DFT results

Formula; System; Method; Remark; Result
O vacancy with added N near the amorphous Al₂O₃/amorphous InGaZn₄O₇ interface; within non-crystalline Al₂O₃, 1.9 Å from interface no. 1; r²SCAN; "one site in one model; a metastable level in HSE06; the same calculation in HSE06 missed its lab check"; transition level above valence band of amorphous InGaZn4O7 (+1/0) 0.69 eV
O vacancy with added H near the amorphous HfO₂/amorphous InGaZn₄O₇ interface; within non-crystalline InGaZn₄O₇, 0.6 Å from interface no. 1; TASK; "one site in one model; a metastable level in HSE06; the glass itself may hold the carrier; the passivant doesn't stay bonded at the defect; includes a wider rearrangement of the stack; its depth differs with its charge; the same calculation in HSE06 missed its lab check"; transition level above valence band of amorphous InGaZn4O7 (+2/+1) 0.30 eV